| crystal | symmetry | system | theory | remark | result |
|---|---|---|---|---|---|
| BaPd2As2 | P4/mmm | r2SCAN structure | LAK | - | average Fermi velocity 8.27 ×10⁵ m/s |
| amorphous ternary oxide containing indium and zinc in a mole ratio of 1 to 3 | - | O atom (bonded to 2 In and 2 Zn; 2.94 Å from the defect) at interstitial H (charge -1; as H on metal; nearest metals Zn at 1.6 Å, Zn at 1.9 Å, In at 2.7 Å, Zn at 2.9 Å and Zn at 2.9 Å) | HSE06 on r²SCAN geometries | such values missed their lab check; a learned potential made the glass; usually not the lowest form at this charge; includes a lasting rearrangement of the glass | ¹⁷O QCC (C_Q) 1.94 MHz |
| amorphous SiO2 with 4.1×10¹⁴ OH/cm² | - | reaction [C7H17NO2Si]H* + Ru(EtCp)2 → [C7H17NO2Si]Ru(EtCp)* + EtCpH (Ru(EtCp)2 = bis(ethylcyclopentadienyl)ruthenium) at a full inhibitor layer of (3-aminopropyl)triethoxysilane (bound by APTES + H* → SiC7H18NO2* + C2H6O; 1.4 per nm²), less one molecule per cell,, 1.45 nm² cell, gas at 10 Pa | transition-state theory on ωB97M-V//r²SCAN+rVV10 | not checked against measurements; an unconfirmed saddle; one patch of a glass that a learned potential made; other bonds change too; the product can fall back, so it assumes a further step that takes 1 s; the separated products may be too high; the slab has a lower form; with estimated vibrations | lg(r_net / s⁻¹) per site, competing pathways excluded, T = 150 °C -30.3; lg(r_net / s⁻¹) per site, competing pathways excluded, T = 250 °C -24.9; lg(r_net / s⁻¹) per site, competing pathways excluded, T = 350 °C -21.4 |
| isolated slab with 4 metal-atom layers built from bulk antipolar Pbca ZrO2 in the (100) orientation | - | indexed on a 10.1 × 5.3 × 5.1 Å cell, bare | r²SCAN+rVV10 | not checked against measurements | mean bond length of surface oxygen with 2 cation neighbours 1.99 Å; average Bader charge of 2-fold coordinated surface O -1.23 e; mean bond length of surface oxygen with 4 cation neighbours 2.23 Å; average Bader charge of 4-fold coordinated surface O -1.37 e |
| Al(CH3)2(ads) on Ru(0001) | - | - | RPBE//rev-vdW-DF2 | the same calculation in rev-vdW-DF2 missed its lab check; some starts fell apart, so it may be short-lived | energy of formation from Al(s), CH4(g) and H2(g) 0.43 eV |
| amorphous In-Ga-Zn-O (In:Ga:Zn = 1:3:2) | - | Zn atom (bonded to 4 O at 1.97 to 2.04 Å), defect-free, quenched sample 7 | r²SCAN with semicore states | such values missed their lab check; a learned potential made the glass | ⁶⁷Zn quadrupolar coupling constant C_Q 41.4 MHz |
| otherwise H-passivated Ge(110) surface | - | reaction SiH4(g) → SiH3* + H* (dissociative adsorption) at two bonded surface atoms (bare Ge and bare Ge), 1.36 nm² cell | RPBE//r²SCAN+rVV10 | r2SCAN+rVV10 missed its lab check on barriers | activation energy from the adsorbed state 0.85 eV; transition-state energy relative to the separated reactants 1.03 eV; reverse barrier height Eb,rev 1.80 eV; effective energy barrier (largest climb from any state to any later state on the path) 1.03 eV |
| monoclinic HfO2 | P2_1/c | Hf-site P (P_Hf), net spin 0 μB at charge +1 and 1 μB at charge 0, in a metastable form at charge +1 | HISS | one charge is never the lowest (negative U); one vibration describes it poorly; such values missed their lab check | S (q = +1, from the q = 0 geometry) 44; effective vibrational quantum ħΩ at charge +1 along the generalized coordinate Q between charge states +1 and 0 71 meV; effective vibrational quantum ħΩ at charge 0 along the generalized coordinate Q between charge states +1 and 0 34 meV |
| initially bare Cu(110), after adsorbing 5.6 H per nm² | - | reaction H(g) → H(surface), 0.72 nm² cell | RPBE//r²SCAN+rVV10 | r2SCAN+rVV10 missed its lab check | mean ΔE_rxn from zero up to this coverage -2.30 eV |
| nitrogen–niobium neutral-atom pair in isolation | - | lowest electronic state found | scalar-relativistic r²SCAN | - | energy separation of the two lowest-lying electronic configurations found at an internuclear distance of 0.25 Å 0.16 eV; energy separation of the two lowest-lying electronic configurations found at an internuclear distance of 0.3 Å 0.22 eV; energy separation of the two lowest-lying electronic configurations found at an internuclear distance of 0.35 Å 0.35 eV; energy separation of the two lowest-lying electronic configurations found at an internuclear distance of 0.4 Å 0.40 eV; energy separation of the two lowest-lying electronic configurations found at an internuclear distance of 0.45 Å 0.72 eV; energy separation of the two lowest-lying electronic configurations found at an internuclear distance of 0.5 Å 0.66 eV |
| Ru single atom + V_Se(top) + V_Se(bottom), nearest pair, in free-standing 1T-PtSe2 monolayer | - | - | HSE06+rVV10 on r²SCAN+rVV10 geometries | the same calculation in r2SCAN+rVV10 missed its lab check; a lower state that displaces an atom of the sheet isn't counted | depth of the deepest binding site below the free-atom energy (positive if bound) 4.90 eV; lowest-energy-site energy with respect to an adatom on the pristine monolayer -2.36 eV |
| the first transition state in the aqueous cleavage of the Ga-O bond of Ga(OH)2(H2O)-OIn(OH)2(H2O) (a cluster model of an oxide of In, Ga, Zn or Sn, such as IGZO or ITO) by F⁻ | - | 3 further explicit waters, etchant at 1 mol/L, a path on which the metal first binds the new group; at this point: Ga-F forms | ωB97M-V/SMD//B3LYP-D4 | - | Ga-O Wiberg bond order (bond to the leaving group) 0.49; IAO net charge q(Ga) of the central atom 1.32 e; IAO atomic charge on the departing O atom -0.86 e; Wiberg index for the partially formed Ga-F bond 0.13 |
| 4H-SiC | P63mc | interstitial C, net spin 2 μB at charge 0 and 1 μB at charge -1, in a metastable form at charge 0 | r²SCAN | such values missed their lab check | emission FWHM at 0 K for hole capture in charge state -1 0.46 eV |
| the reaction NH3* + Br* → NH2* + HBr* on Si-terminated C54-TiSi2(111) | - | - | rev-vdW-DF2 | not checked against measurements | reaction energy relative to isolated adsorbed species, without coadsorbate interactions 0.84 eV |
| MoO2Cl2(ads) → MoO2Cl(ads) + Cl(ads) on Mo(110) at an O precoverage of 6.2 nm⁻² | - | 1.12 nm² cell | rev-vdW-DF2 | this method missed its lab check on clean surfaces' barriers; the layer rearranges into a higher form than its reference, and a lower one may exist; an adsorbed state may be short-lived; it may split as it lands; no saddle, and the path may rise further | barrier along the proposed path, relative to the adsorbed reactant 0.02 eV |
| TiB2 | P6/mmm | Ni on Ti's site, rich limits set by the pure elements or spontaneous vacancies, ignoring other compounds | r²SCAN | not checked against measurements; may not be converged with the cell's size | dissolution energy of Ni from bulk Ni (Ti-rich) 4.73 eV; dissolution energy of Ni from bulk Ni (B-rich) 1.37 eV |
| gas-phase dissociation GaMe(OH2) → GaMe + H2O | - | - | ωB97M-V//ωB97X-D3(BJ) | not checked against measurements | bond dissociation energy D_0 0.20 eV |
| amorphous In-Ga-Zn oxide (In:Ga:Zn = 5:1:3) | - | In atom (with a share of the trapped electrons; neighbours O at 2.11, 2.16, 2.20 and 2.42 Å; nearest metal In at 2.92 Å; 1.77 Å from the defect) at an O vacancy (charge 0; the missing O was bonded to 3 In and 1 Zn; nearest metals In at 1.7 Å, In at 1.8 Å, In at 2.7 Å, Zn at 2.7 Å and In at 3.6 Å) | r²SCAN | a learned potential made the glass | change in s-orbital occupation in the atomic sphere relative to the same atom in the defect-free structure 0.10 |
| free-standing Hf0.5Zr0.5O2 slab (parent phase: monoclinic P21/c, orientation: (-101), cation layers: 8) | - | Hf and Zr in alternate planes, with 1 × (3 O replaced by 2 N) on each face per 35 Å² cell | r²SCAN on r²SCAN+rVV10 geometries | not checked against measurements | surface energy per unit area (mean of both faces, relative to the crystal and free NH3 and H2O at 0 K) 3.58 J/m²; relative energy ΔE with the bulk m-phase (P21/c) and isolated NH3 and H2O at 0 K as reference states 979.8 meV per cation; oxygen-to-nitrogen exchange reaction energy of the bare film with NH3, evolving H2O, per 3 O replaced by 2 N (negative when favoured) 4.498 eV; magnitude of the vacuum potential step across the slab 0.01 eV |
| the product complex of the gas-phase silylation Pt(MeCp)(CH3)3 + SiH4 → Pt(SiH3)(CH3)3 + MeCpH | - | singlet; MeCpH: 1-methylcyclopentadiene | PW6B95-D3(BJ)//ωB97X-D3(BJ) | not checked against measurements | relative enthalpy at 298 K (vs. separated reactants) -14.2 kJ mol⁻¹ |
| a-InGaZnO4 with OH coverage of 6.9 nm⁻² | - | C atom (bonded to 2 H and C, and to O of the surface) of intact adsorbed C2H4, coverage 0.86 per nm² | r²SCAN+rVV10 | one small patch, and a learned potential made the glass; the surface is metastable, as it has a lower form; a bond of the surface opens | r(C-H) 1.09 Å; interatomic distance between bonded C atoms 1.53 Å; carbon–oxygen bond distance to the surface 1.44 Å; z − z(top heavy atom of the adsorbate-free surface) 0.8 Å |
| a rearranged form of amorphous Al2O3 with OH, after adsorbing 7.2 HF per nm² | - | 1.11 nm² cell | r²SCAN+rVV10 | a rebuilt layer, which a real surface needn't reach; from a provisional projection; one patch of a glass that a learned potential made | mean ICOHP per H-O bond, added H with 1 O neighbors -9.35 eV; mean hydrogen–oxygen bond order (ICOBI) for added hydrogen bound to 1 O 0.74 |
| gas-phase reaction SiH2(NHtBu)2 + H2O → SiH2(NHtBu)(OH) + tBuNH2 | - | - | transition-state theory on CCSD(T)//PBE0-D3(BJ) | not checked against measurements; the barrier from the reactants' complex may be much higher | log10(k′/s⁻¹), with k′ the pseudo-first-order rate constant at 100 Pa co-reactant and 200 °C -6.7; log10(k′/s⁻¹), with k′ the pseudo-first-order rate constant at 100 Pa co-reactant and 300 °C -5.2; log10(k′/s⁻¹), with k′ the pseudo-first-order rate constant at 100 Pa co-reactant and 400 °C -4.1 |
| gaseous ReF4 | - | name: rhenium tetrafluoride | ωB97M-V without VV10//ωB97X-D3(BJ) | - | μ 0.01 D |